DFT results

1. RbPu2Br6 (P-31m): r²SCAN+rVV10 modulus of elasticity in shear 4.2 GPa, Young's modulus 11.4 GPa, Poisson's coefficient ν 0.37, density 4.95 g/cm³, bulk modulus (K) 12.9 GPa, universal anisotropic index 2.4
2. SrAu11Ga (C2/m): DFT (r2SCAN) modulus of elasticity in shear 18.6 GPa, Young's modulus 52.8 GPa, Poisson's coefficient ν 0.42, density 15.5 g/cm³, bulk modulus (K) 109 GPa, universal anisotropic index 1.9
3. Cs2LiAlH6 (P-3m1): DFT (r2SCAN) modulus of elasticity in shear 13.4 GPa, Young's modulus 32.7 GPa, Poisson's coefficient ν 0.22, density 3.13 g/cm³, bulk modulus (K) 19.5 GPa, universal anisotropic index 1.3
4. MoFeRuZn (F-43m): DFT (r2SCAN) modulus of elasticity in shear 61.8 GPa, Young's modulus 168 GPa, Poisson's coefficient ν 0.36, density 9.69 g/cm³, bulk modulus (K) 202 GPa, universal anisotropic index 3.6
5. Zr6AgAu (I4/mmm): DFT (r2SCAN) modulus of elasticity in shear 46.8 GPa, Young's modulus 123 GPa, Poisson's coefficient ν 0.31, density 8.20 g/cm³, bulk modulus (K) 110 GPa, universal anisotropic index 1.1
6. AgCrTiS4 (P2/m): DFT (r2SCAN) modulus of elasticity in shear 23.0 GPa, Young's modulus 61.4 GPa, Poisson's coefficient ν 0.34, density 4.18 g/cm³, bulk modulus (K) 60.4 GPa, universal anisotropic index 4.1
7. Nd(NO3)(SO4)·3H2O (P21/m): r²SCAN+rVV10 modulus of elasticity in shear 20.2 GPa, Young's modulus 52.2 GPa, Poisson's coefficient ν 0.29, density 3.14 g/cm³, bulk modulus (K) 36.2 GPa, universal anisotropic index 0.91
8. InB5O8(OH)2 (C2): DFT (r2SCAN) modulus of elasticity in shear 114 GPa, Young's modulus 287 GPa, Poisson's coefficient ν 0.26, density 3.83 g/cm³, bulk modulus (K) 195 GPa, universal anisotropic index 0.13
9. eta-carbide Mo3Ni3C: DFT (r2SCAN) modulus of elasticity in shear 122 GPa, Young's modulus 319 GPa, Poisson's coefficient ν 0.31, density 9.53 g/cm³, bulk modulus (K) 284 GPa, universal anisotropic index 0.00
10. CrNiRuRh (Pmmm): DFT (r2SCAN) modulus of elasticity in shear 117 GPa, Young's modulus 293 GPa, Poisson's coefficient ν 0.25, density 10.1 g/cm³, bulk modulus (K) 195 GPa, universal anisotropic index 0.57
11. Ni8Zn36Ga5 (P-43m): DFT (r2SCAN) modulus of elasticity in shear 65.7 GPa, Young's modulus 166 GPa, Poisson's coefficient ν 0.26, density 7.93 g/cm³, bulk modulus (K) 115 GPa, universal anisotropic index 0.19; vs experiment: density 7.6 g/cm³ (cubic, X-ray diffraction)
12. CuC3NH4I (P-1): r²SCAN+rVV10 modulus of elasticity in shear 9.0 GPa, Young's modulus 23.2 GPa, Poisson's coefficient ν 0.29, density 3.30 g/cm³, bulk modulus (K) 16.0 GPa, universal anisotropic index 3.8